Calculated properties

Calculations on a (101) slab of tetragonal Hf₂Ga intermetallic [I4/mcm, no. 140] (film thickness 4.2 Å) with GGA-PBE yield an electron work function of 3.90 eV.
With GGA-PBEsol, we obtain for the (11-20) trigonal tungsten molybdenum nitride WMoN₂ surface [P3m1, no. 156] (film thickness 4.4 Å) an electron work function of 3.71 eV.
With GGA-PBE, we obtain for a free-standing 2D crystal of HfZr₃Sn₄S₈Se₈ (remark: doubtful) an electron work function of 5.94 eV.
With r²SCAN, we obtain for the (11-20) rhombohedral bismuth ruthenium oxide BiRuO₃ surface [R3c, no. 161] (film thickness 5.8 Å) an electron work function of 4.39 eV.